| crystal | symmetry | theory | result |
|---|---|---|---|
| Hf3Mn2Al6 | Pmmn | r2SCAN | states at Fermi level with spin-orbit coupling 0.43 per eV per atom; cohesive energy with spin-orbit coupling 4.60 eV/atom |
| Mg3GaSn2 | C2/c | r2SCAN | states at Fermi level with spin-orbit coupling 0.37 per eV per atom |
| NaMgHg2F8 | C2/m | r2SCAN | states at Fermi level with spin-orbit coupling 0.31 per eV per atom |
| Mg6In5Bi | Immm | r2SCAN | states at Fermi level with spin-orbit coupling 0.36 per eV per atom |